First-principles data

Within PBEsol on HSE06 geometries, a phosphorus dopant on an oxygen site in monoclinic gallia (charge 0, spin 1/2, on the O site with 3 Ga at a mean 1.91 Å, about Cs symmetry, nucleus: O with 3 Ga at 1.84 to 1.96 Å, 3.16 Å from the atom with the most spin, mean of 2 alike) (remark: this charge is never the stable one) is found to have a ¹⁷O isotropic hyperfine coupling constant of -16.4 MHz, an anisotropic ¹⁷O hyperfine coupling constant b (A∥ = a + 2b) of -4.33 MHz, an oxygen-17 quadrupole coupling constant (QCC) of 6.59 MHz and an atomic spin population (Voronoi partitioning) of 0.031 electrons. Within DD-PBE0 on HSE06 geometries, the complex formed by the oxygen vacancy and a carbon dopant on an oxygen site in monoclinic zirconium oxide (charge -1, spin 1/2, on the O site with 4 Zr at a mean 2.21 Å and the O site with 3 Zr at a mean 2.09 Å, about C1 symmetry, nucleus: O with 3 Zr at 2.05 to 2.16 Å, 3.6 Å from the atom with the most spin) is found to have a ¹⁷O isotropic hyperfine coupling constant of -8.53 MHz, an anisotropic ¹⁷O hyperfine coupling constant b (A∥ = a + 2b) of -2.32 MHz, an oxygen-17 quadrupole coupling constant (QCC) of 0.80 MHz and an atomic spin population (Voronoi partitioning) of 0.036 electrons. Within PBEsol on HSE06 geometries, the complex formed by a silicon dopant on a hafnium site and a nitrogen dopant on an oxygen site in monoclinic hafnium dioxide (charge 0, spin 1/2, on the O site with 4 Hf at a mean 2.20 Å, about C1 symmetry, nucleus: O with 3 Hf at 2.03 to 2.11 Å, 2.62 Å from the atom with the most spin) (remark: this charge is never the stable one) is found to have a ¹⁷O isotropic hyperfine coupling constant of -3.68 MHz, an anisotropic ¹⁷O hyperfine coupling constant b (A∥ = a + 2b) of -2.62 MHz, an oxygen-17 quadrupole coupling constant (QCC) of -1.19 MHz and an atomic spin population (Voronoi partitioning) of 0.015 electrons. Within HSE06 hybrid DFT, the complex formed by a phosphorus dopant on a silicon site and a carbon dopant on an oxygen site in alpha-quartz silicon dioxide [P3221] (charge +1, spin 1, about C1 symmetry, nucleus: O with 2 Si at 1.61 to 1.62 Å, 2.7 Å from the atom with the most spin) is found to have a ¹⁷O isotropic hyperfine coupling constant of -10.6 MHz, an anisotropic ¹⁷O hyperfine coupling constant b (A∥ = a + 2b) of -2.39 MHz, an oxygen-17 quadrupole coupling constant (QCC) of -5.12 MHz, an EFG asymmetry (Vxx − Vyy)/Vzz of 0.21, an atomic spin population (Voronoi partitioning) of 0.033 electrons and a s-projected spin magnetization within the atom's PAW sphere of 0.003 electrons.